DFT (PBEsol) run on Ag₃As [#25] finished: V/N = 17.1 Å³ per atom
PBE+D3(BJ) run on HfSeTe [#164] finished: V/N = 26.6 Å³ per atom
DFT (PBEsol) run on Pd₂Ni₂GeSi₃ [#6], biaxial ε∥ = -1%, (001) plane finished: V/N = 13.4 Å³ per atom
PET-MAD-S 1.6 (machine-learned potential) run on ordered Ta₀.₇₅Nb₀.₂₅C [#47], +1.5% strain applied along the [001] axis finished: V/N = 11.2 Å³ per atom
PET-OMAD-S (machine-learned potential) run on ScInAl₂N₄ [#82], +1.2% strain applied along the [001] axis finished: V/N = 12.5 Å³ per atom
MACE-MPA-0 (machine-learned potential) run on Hf4CP3 [Pmmm] finished: V/N = 16.4 Å³ per atom
MACE-MPA-0+D3(BJ) (machine-learned potential) run on Ti3AlN [Pm-3m], -3% uniaxial strain along [110] finished: V/N = 13.4 Å³ per atom
DFT (PBE) run on HgSbSe₂ [#156] finished: V/N = 35.2 Å³ per atom